Calculations on a N interstitial neighboring P on the N site in wurtzite gallium mononitride (No. 186) (charge state -1, C1 symmetry) with HSE06 at r2SCAN's lattice yield a bond length r(P–N) in the defect centre of 1.684 Å.
Calculations on P on the Ge site neighboring N on the O site in α-quartz germanium(IV) oxide (No. 152) (charge state 0, C1 symmetry) with RPBE at r2SCAN's lattice yield a bond length r(P–N) in the defect centre of 1.559 Å.